Computed values

Calculations on polar orthorhombic (Pca21) HfO<sub>2</sub> with Al on 12.5% of the cation sites and compensating vacancies on 3.12% of the O sites (Hf<sub>28</sub>Al<sub>4</sub>O<sub>62</sub> SQS (one configuration), (001) film, in-plane strain 0% biaxial, single domain, long axis labelled 1, polarization axis labelled 3 with its sense taken from the fluorite parent) with DFT (LDA) (remark: not checked against measurements; a more distorted form of the stress-free polar phase is lower) yield an elastic constant C11 of 309 GPa, an elastic constant C22 of 375 GPa, an elastic constant C33 of 365 GPa, an elastic constant C23 of 126 GPa, an elastic constant C13 of 93 GPa and an elastic constant C12 of 125 GPa.